DFT-PBEsol predicts that orthorhombic Zr3Mn3Co3SiGe2 (Imm2) has a polycrystalline transverse sound velocity of 3.349 km/s and a Debye temperature (elastic) of 472.4 K.
SevenNet-0 (machine-learned potential) gives monoclinic La6N2O2Se3S (Cm) a polycrystalline transverse sound velocity of 2.203 km/s and a Debye temperature (elastic) of 253.0 K.
PET-OMAD-S (machine-learned potential) gives cubic Zn3GaN4 (P-43m) a polycrystalline transverse sound velocity of 2.558 km/s and a Debye temperature (elastic) of 380.7 K.
MACE-MPA-0+D3(BJ) (machine-learned potential) predicts that monoclinic Mg2AlGa3O8 (Cm) has a polycrystalline transverse sound velocity of 4.281 km/s and a Debye temperature (elastic) of 676.6 K.
DFT-PBEsol predicts that orthorhombic CaHAs (Pnma) has a polycrystalline transverse sound velocity of 2.716 km/s and a Debye temperature (elastic) of 340.7 K.
PET-MAD-S 1.6 (machine-learned potential) gives monoclinic Ba3Sr3As2PBr3 (Cm) a polycrystalline transverse sound velocity of 2.002 km/s and a Debye temperature (elastic) of 201.3 K.
DFT-PBEsol predicts that orthorhombic AgHg2InTe2Se2 (Fmm2) has a polycrystalline transverse sound velocity of 1.407 km/s and a Debye temperature (elastic) of 150.5 K.
MACE-MPA-0 (machine-learned potential) gives orthorhombic Cu2ZnSnSe2S2 (Cmm2) a polycrystalline transverse sound velocity of 2.105 km/s and a Debye temperature (elastic) of 250.4 K.